{"compound": "Ba3O7Ti2", "space_group": "Imm2, #44", "system": "ε_biax = -1% in the (010) plane", "method": "PBEsol", "CBM effective mass [mₑ]": 0.63}
{"compound": "InAl2P3", "space_group": "C2/m", "system": "at 1.5 GPa", "method": "r2SCAN", "remark": "doubtful", "CBM effective mass [mₑ]": 0.24}
{"compound": "PbSO3", "space_group": "P21/m", "method": "PBEsol", "CBM effective mass [mₑ]": 0.68}
{"compound": "Cd3MgSSe3", "space_group": "P3m1, #156", "method": "r2SCAN", "CBM effective mass [mₑ]": 0.15}
{"compound": "C4Ca3MgN8", "space_group": "R-3m, #166", "method": "HSE06", "CBM effective mass [mₑ]": 0.59}
{"compound": "C18H8N4O2", "space_group": "C2/m", "system": "+2% uniaxial strain along [100], other dimensions held", "method": "r2SCAN+D3(BJ)-ATM", "remark": "doubtful", "CBM effective mass [mₑ]": 1.49}
{"compound": "Ga2N2OSZn2", "space_group": "Pm, #6", "method": "vdW-DF-C09", "CBM effective mass [mₑ]": 0.13}
{"compound": "ordered Hg0.6Zn0.4Te", "space_group": "Cm, #8", "method": "r2SCAN", "remark": "doubtful: the gap is so narrow that the bands may be inverted", "CBM effective mass [mₑ]": 0.03}
{"compound": "F2GeO6P2", "space_group": "P-3, #147", "method": "LDA", "CBM effective mass [mₑ]": 1.16}
{"compound": "O8PbSc4Sr", "space_group": "P-31m, #162", "method": "SCAN+rVV10", "CBM effective mass [mₑ]": 1.68}
{"compound": "Ga2GeO6Si", "space_group": "P31m, #157", "system": "at p = 3 GPa", "method": "r2SCAN", "CBM effective mass [mₑ]": 0.34}
{"compound": "SrTe6Zn5", "space_group": "C2/m, #12", "method": "HSE06", "CBM effective mass [mₑ]": 0.42}
{"compound": "C9H14Br6N2O4", "space_group": "P21, #4", "system": "in the unit cell of C9H14Cl6N2O4", "method": "r2SCAN+D3(BJ)", "CBM effective mass [mₑ]": 1.49}
{"compound": "CH6BF4N3", "space_group": "R3m, #160", "system": "at p = 2 GPa", "method": "r2SCAN", "CBM effective mass [mₑ]": 2.14}
{"compound": "CO2", "space_group": "P42/mnm", "system": "at 0.5 GPa", "method": "PBEsol+D3(BJ)", "CBM effective mass [mₑ]": 0.75}
{"compound": "CdCsP2Tl", "space_group": "C2/m, #12", "system": "in the unit cell of CsCdInP2", "method": "r2SCAN", "remark": "doubtful", "CBM effective mass [mₑ]": 0.18}